First-principles data

Task: estimate the r2SCAN result for pyrochlore Y2Hf2O7 (Fd-3m).
Answer: bulk modulus B$_0$ 182 GPa

Task: estimate the an independent-particle absorption spectrum (r2SCAN, shifted to HSE06's gap) result for InAsSe (Pnma, No. 62).
Answer: optical absorption edge taken at α = 1 μm⁻¹ 1.23 eV, zero-frequency birefringence at the independent-particle level 0.069, spread of the absorption onset energy E$_{onset}$ between polarisations 0.43 eV, independent-particle refractive index in the long-wavelength limit 3.29, independent-particle electronic dielectric constant 10.79 and maximum theoretical power conversion efficiency (PCE) of a solar absorber layer 50 nm thick 14.8 %

Q: What does r2SCAN give for KCuThS$_3$ (Cmcm, No. 63)?
A: The D$_{calc}$ is 4.75 g/cm3, the signed distance to the hull of all other phases (positive above) is -28 meV/atom and the cohesive energy of the solid is 4.94 eV/atom.

Q: What does phonons alone in r2SCAN, at 300 K give for Zr$_3$C$_2$N (P$\bar{3}$m1, No. 164)?
A: The conduction-electron mean free path at 300 K calculated with r2SCAN plus any correction for spin-orbit interaction is 14.0 nm and the phonon-limited electrical resistivity at 300 K (r2SCAN, including any spin-orbit correction) is 12.21 μΩ·cm.

Task: estimate the r2SCAN result for Mg4CoCu3 (Pmm2).
Answer: shear modulus 33 GPa and Young's modulus (Y) 85 GPa

Task: estimate the HSE06 result for IrSb$_2$ (P2$_1$/c, No. 14) (temperature: 300).
Answer: lattice thermal conductivity along the c axis at 300 K (BTE, HSE06) 23.28 W/(m·K)

Q: What does Boltzmann equation in r2SCAN give for Eu$_2$AsI (R$\bar{3}$m, No. 166) (remark: without scattering by electrons or spins)?
A: The κ$_{ph}$ anisotropy ratio (max/min, 300 K, r2SCAN-BTE) is 1.96, the lowest principal lattice thermal conductivity at 300 K from the phonon Boltzmann equation with r2SCAN force constants is 1.94 W/(m·K) and the lattice thermal conductivity (κ$_{xx}$ + κ$_{yy}$ + κ$_{zz}$)/3 at 300 K (r2SCAN, BTE) is 3.18 W/(m·K).

Task: estimate the r2SCAN result for Ca3Ge2O7 (Cmc21).
Answer: bulk modulus B$_0$ 167 GPa

Q: What does r2SCAN give for In$_2$TeO$_6$ (01$\bar{1}$1) (P321, No. 150) (remark: may be polar)?
A: The surface formation energy is 1.27 J m-2.

Q: What does r2SCAN give for Zr$_4$NbZn$_3$ (P4/mmm, No. 123)?
A: The E$_f$ is -0.21 eV/atom.

Task: estimate the r2SCAN+rVV10 result for the (001) surface of KBa2O (Cmme).
Answer: surface formation energy 0.22 J m-2

Q: What does HSE06 give for BaErAgS$_3$ (C2/m, No. 12) (remark: 4f levels left out)?
A: The calculated smallest direct band-gap energy E$_g$,dir is 1.92 eV.

Task: estimate the HSE06 result for Cu$_2$InBS$_4$ (I$\bar{4}$, No. 82).
Answer: magnetic moment 0.00 μB per atom

Task: estimate the r2SCAN result for the (100) surface of RbIn3S5 (P2/m).
Answer: surface formation energy 0.38 J m-2

Q: What does r2SCAN give for Sr$_3$Sb$_4$O$_{12}$ (Im$\bar{3}$m, No. 229)?
A: The rms group velocity of electrons at the Fermi energy is 8.66 10⁵ m/s, the plasma frequency ω$_p$ along a is 3.20 eV, the b-axis plasma frequency is 3.20 eV and the c-axis plasma frequency is 3.20 eV.

Task: estimate the r2SCAN result for Sc$_2$SbP (10$\bar{1}$2) (P6$_3$/mmc, No. 194).
Answer: surface formation energy 1.15 J m-2